Calculated properties

formula  space group  system  method  remark  result
GePt2Si2  P2_1/m  -  DFT-r2SCAN  -  DOS within ~0.2 eV of EF 0.299 states/eV per atom
Ti2Ru4PtAl3  Cm  Zn substituting for Al (next to 3 Al, 8 Ru and 3 Ti), 1 in 9  r2SCAN+SOC  -  DOS within ~0.4 eV of EF 0.396 states/eV per atom
Al3Ga4N7  R3m  C substitutional on N (C_{N}) (site 7 of 7), 4.76% C  DFT-HSE06  doubtful: the moment doesn't fit the electron count, so bands are partly filled on this k-mesh  total spin magnetic moment of the cell 0.556 μ_B; maximum site-projected spin moment 0.160 μ_B
(1 1 0)-oriented Au2NiSn4 surface  C2/m  7.7 Å film  DFT-r2SCAN  -  surface energy σ 0.77 J/m2
Ag2RhCl6  R-3  sheet, 1 layer  r2SCAN+D3(BJ)-ATM+SOC  -  calculated electronic band gap 0.00 eV
AgAl4Au3Cu4Mn4  P-43m  -  DFT-PBEsol  -  net magnetization 0.90 μB/atom
(1 1 0)-oriented Al5PtRh4 surface  P4/mmm  8.3 Å film  DFT-PBEsol  -  calculated electronic band gap 0.00 eV
(1 1 0)-oriented Ca5Mg4Y surface  P4/mmm  8.2 Å film  DFT-HSE06  doubtful: it includes the strain energy of another functional's geometry  surface energy σ 0.58 J/m2
trichromium silicide (Cr3Si)  Pm-3n  Ag substitutional on Cr (Ag_{Cr}), 1 in 24  rev-vdW-DF2  doubtful: it includes the strain energy of another functional's geometry  substitutional energy 3.42 eV
ordered Sn0.5Ge0.5  P6_3/mmc  -  DFT-PBEsol  -  DOS within ~0.2 eV of EF 0.040 states/eV per atom
AgPS  Pnma  Se substitutional on S (Se_{S}), 1 in 8  M06-SX  -  calculated widest band gap in the vicinity of the Fermi level 0.973 eV; calculated E_gap (HOMO-LUMO) 0.973 eV
BaFSe2Y  P4/mmm  neutral Y-site vacancy (V_{Y}), 30-atom cell  DFT (LDA)  -  calculated widest band gap in the vicinity of the Fermi level 1.763 eV; calculated E_gap (HOMO-LUMO) 0.000 eV
ReSe8Ta3  Imm2  neutral Re-on-Ta antisite defect (Re_{Ta}) (site 2 of 2), 24-atom cell, from the pure elements  optPBE-vdW  doubtful: it includes the strain energy of another functional's geometry  defect formation energy 0.74 eV
Ti4Pt5Zn  P4/mmm  (110) surface, 7.9 Å film  SevenNet-l3i5 (machine-learned potential)  -  surface energy σ 1.29 J/m2
zircon-type LuVO4  I41/amd  P substituting for O, 4.17% P  DFT-r2SCAN  -  total spin magnetic moment of the cell 1 μ_B; maximum site-projected spin moment 0.362 μ_B
cubic titanium trialuminide  -  Pb substitutional on Ti (Pb_{Ti}), 1 in 8  DFT-PBEsol  -  substitutional energy 3.75 eV
Ag3Ba2PdZn4  C222  -  r2SCAN+SOC  -  calculated electronic band gap 0.00 eV
Ba2GaPdRh  P4/nmm  -  DFT-PBEsol  -  enthalpy of formation -0.50 eV per atom
(10-10)-oriented F6Li2Nb surface  P-31m  17.1 Å film  r2SCAN+SOC  doubtful: it includes the strain energy of another functional's geometry  surface energy σ 0.36 J/m2
Ta4Nb2C3  P31m  neutral Nb vacancy, 27-atom cell  DFT-PBEsol  -  DOS within ~0.4 eV of EF 0.447 states/eV per atom
zinc-blende indium arsenide  -  neutral In-site vacancy (V_{In}), 32-atom cell  DFT-PBEsol  doubtful  total spin magnetic moment of the cell 0.333 μ_B; maximum site-projected spin moment 0.023 μ_B
Ni2Pt3Sc  Cmmm  -  MACE-MPA-0 (machine-learned potential)  -  VRH shear modulus G 60.03 GPa; VRH Young's modulus 161.6 GPa; maximum zone-centre phonon frequency ω_max of the modelled cell 272.8 1/cm; VRH Poisson's ratio 0.346; longitudinal sound speed in the polycrystalline material 4.416 km/s; polycrystalline transverse sound velocity 2.144 km/s
B2Cr2Ni  P4/mbm  -  DFT-HSE06  -  DOS within ~0.4 eV of EF 0.472 states/eV per atom
chalcopyrite cadmium germanium arsenide  -  -  DFT-r2SCAN  -  mean atomic volume 25.3 Å^3/atom